Simulation summary

According to WC, a sheet of CdMnBrCl3 (remark: doubtful: it includes the strain energy of another functional's geometry) has an alloy formation energy referenced to the corresponding CdMnCl₄ and CdMnBr₄ sheets of 1.912 meV/atom.